Within r²SCAN+rVV10 shifted to the HSE06 gap, C3H13CaO11P in P21, No. 4 is found to have a refractive index at long wavelengths of 1.53, an electronic permittivity of 2.33, a refractive index at 589 nm of 1.54, a birefringence at long wavelengths of 0.025, a birefringence at 589 nm of 0.027 and a Abbe number of 76.
Within r²SCAN shifted to the HSE06 gap, ThWO4(TeO3) in P21/c, No. 14 is found to have a refractive index at long wavelengths of 2.15, an electronic permittivity of 4.64, a refractive index at 589 nm of 2.21, a birefringence at long wavelengths of 0.084, a birefringence at 589 nm of 0.093 and a Abbe number of 29.
C10H6F4I2N2S in P-1, No. 2 was studied in r²SCAN+rVV10 shifted to the HSE06 gap, where its refractive index at long wavelengths equals 1.88, its electronic permittivity equals 3.55, its refractive index at 589 nm equals 1.96, its birefringence at long wavelengths equals 0.343, its birefringence at 589 nm equals 0.407 and its Abbe number equals 15.
C14H26N2O8 in C2 was studied in r²SCAN+rVV10 shifted to the HSE06 gap, where its refractive index at long wavelengths equals 1.60, its electronic permittivity equals 2.55, its refractive index at 589 nm equals 1.61, its birefringence at long wavelengths equals 0.164, its birefringence at 589 nm equals 0.182 and its Abbe number equals 47.
ZnVP2O7 in P21/c, No. 14 was studied in r²SCAN+U shifted to the HSE06 gap, where its refractive index at long wavelengths equals 1.71, its electronic permittivity equals 2.92, its refractive index at 589 nm equals 1.73, its birefringence at long wavelengths equals 0.034, its birefringence at 589 nm equals 0.036 and its Abbe number equals 61.
Ti2O3F in Pnnm was studied in r²SCAN+U shifted to the HSE06 gap, where its refractive index at long wavelengths equals 2.88, its electronic permittivity equals 8.27, its refractive index at 589 nm equals 3.21, its birefringence at long wavelengths equals 0.373, its birefringence at 589 nm equals 0.757 and its onset of direct absorption at 1 per μm equals 1.50 eV.
Li4Y3ScS8 in R-3m, No. 166 was studied in r²SCAN shifted to the HSE06 gap, where its refractive index at long wavelengths equals 2.35, its electronic permittivity equals 5.51, its refractive index at 589 nm equals 2.47, its birefringence at long wavelengths equals 0.099, its birefringence at 589 nm equals 0.126 and its onset of direct absorption at 1 per μm equals 3.63 eV.
Ba2CaF8 in Cm was studied in r²SCAN shifted to the HSE06 gap, where its refractive index at long wavelengths equals 1.68, its electronic permittivity equals 2.82, its refractive index at 589 nm equals 1.76, its birefringence at long wavelengths equals 0.457, its birefringence at 589 nm equals 0.617 and its onset of direct absorption at 1 per μm equals 3.13 eV.
RbK5Cl6 in C2/m, No. 12 was studied in r²SCAN+rVV10 shifted to the HSE06 gap, where its refractive index at long wavelengths equals 1.54, its electronic permittivity equals 2.38, its refractive index at 589 nm equals 1.56, its birefringence at long wavelengths equals 0.000, its birefringence at 589 nm equals 0.000 and its Abbe number equals 51.
Within r²SCAN shifted to the HSE06 gap, CsLuW2O8 in P2/c is found to have a refractive index at long wavelengths of 1.99, an electronic permittivity of 3.96, a refractive index at 589 nm of 2.03, a birefringence at long wavelengths of 0.050, a birefringence at 589 nm of 0.059 and a Abbe number of 33.
Within r²SCAN shifted to the HSE06 gap, Ta2Ir2InSb in I-42d is found to have a refractive index at long wavelengths of 3.97, an electronic permittivity of 15.8, a refractive index at 589 nm of 4.95, a birefringence at long wavelengths of 0.007, a birefringence at 589 nm of 0.009 and an onset of direct absorption at 1 per μm of 1.81 eV.
Within r²SCAN shifted to the HSE06 gap, CsReF8 in P4/nmm is found to have a refractive index at long wavelengths of 1.66, an electronic permittivity of 2.74, a refractive index at 589 nm of 1.68, a birefringence at long wavelengths of 0.038, a birefringence at 589 nm of 0.037 and a Abbe number of 32.
Sr2Sb2S5 in P21/c, No. 14 was studied in r²SCAN+rVV10 shifted to the HSE06 gap, where its refractive index at long wavelengths equals 2.48, its electronic permittivity equals 6.15, its refractive index at 589 nm equals 2.72, its birefringence at long wavelengths equals 0.168, its birefringence at 589 nm equals 0.245 and its onset of direct absorption at 1 per μm equals 2.64 eV.
Within r²SCAN+rVV10 shifted to the HSE06 gap, C20H24N4O6 in P-1, No. 2 is found to have a refractive index at long wavelengths of 1.69, an electronic permittivity of 2.87, a refractive index at 589 nm of 1.73, a birefringence at long wavelengths of 0.274, a birefringence at 589 nm of 0.302 and a Abbe number of 30.
Sn2OBr2 in C2/m, No. 12 was studied in r²SCAN+rVV10 shifted to the HSE06 gap, where its refractive index at long wavelengths equals 2.46, its electronic permittivity equals 6.04, its refractive index at 589 nm equals 2.78, its birefringence at long wavelengths equals 0.669, its birefringence at 589 nm equals 1.145 and its onset of direct absorption at 1 per μm equals 2.30 eV.
Within r²SCAN shifted to the HSE06 gap, Zn3(PO4)2 (zinc orthophosphate) in P-1, No. 2 is found to have a refractive index at long wavelengths of 1.70, an electronic permittivity of 2.90, a refractive index at 589 nm of 1.72, a birefringence at long wavelengths of 0.040, a birefringence at 589 nm of 0.041 and a Abbe number of 68.
KPbYBr6 in P-31c, No. 163 was studied in r²SCAN shifted to the HSE06 gap with spin–orbit coupling, where its refractive index at long wavelengths equals 1.89, its electronic permittivity equals 3.58, its refractive index at 589 nm equals 1.96, its birefringence at long wavelengths equals 0.055, its birefringence at 589 nm equals 0.067 and its Abbe number equals 18.
pyrochlore Pu2Zr2O7 was studied in r²SCAN shifted to the HSE06 gap, where its refractive index at long wavelengths equals 2.17, its electronic permittivity equals 4.71, its refractive index at 589 nm equals 2.29, its onset of direct absorption at 1 per μm equals 2.54 eV, its theoretical onset above band gap equals 0.07 eV and its onset of direct absorption at 10 per μm equals 2.97 eV.
RbReF8 in P4/nmm, No. 129 was studied in r²SCAN shifted to the HSE06 gap, where its refractive index at long wavelengths equals 1.67, its electronic permittivity equals 2.80, its refractive index at 589 nm equals 1.70, its birefringence at long wavelengths equals 0.043, its birefringence at 589 nm equals 0.043 and its Abbe number equals 30.
Within r²SCAN+rVV10 shifted to the HSE06 gap, As4S4 in C2/c is found to have a refractive index at long wavelengths of 2.65, an electronic permittivity of 7.04, a refractive index at 589 nm of 2.90, a birefringence at long wavelengths of 0.043, a birefringence at 589 nm of 0.064 and an onset of direct absorption at 1 per μm of 2.60 eV. As measured, As4S4 (realgar, P21/c) has a refractive index of 2.684 (at 589 nm, biaxial crystal) and a size of the birefringence of 0.166 (at 589 nm).
Within r²SCAN+U+rVV10 shifted to the HSE06 gap, WCl4 (tungsten tetrachloride) in P-1, No. 2 is found to have a refractive index at long wavelengths of 2.16, an electronic permittivity of 4.65, a refractive index at 589 nm of 2.34, a birefringence at long wavelengths of 0.379, a birefringence at 589 nm of 0.640 and an onset of direct absorption at 1 per μm of 2.41 eV.
Within r²SCAN+U+rVV10 shifted to the HSE06 gap, CsAgCoCl4 in P21/m, No. 11 is found to have a refractive index at long wavelengths of 1.77, an electronic permittivity of 3.13, a refractive index at 589 nm of 1.80, a birefringence at long wavelengths of 0.044, a birefringence at 589 nm of 0.048 and a Abbe number of 34.
ZnTiSb2O6 in P1, No. 1 was studied in r²SCAN shifted to the HSE06 gap, where its refractive index at long wavelengths equals 2.20, its electronic permittivity equals 4.83, its refractive index at 589 nm equals 2.28, its birefringence at long wavelengths equals 0.142, its birefringence at 589 nm equals 0.169 and its Abbe number equals 21.
Within r²SCAN+rVV10 shifted to the HSE06 gap, SrLaAgS3 in P21/m, No. 11 is found to have a refractive index at long wavelengths of 2.47, an electronic permittivity of 6.09, a refractive index at 589 nm of 2.64, a birefringence at long wavelengths of 0.079, a birefringence at 589 nm of 0.102 and an onset of direct absorption at 1 per μm of 2.67 eV.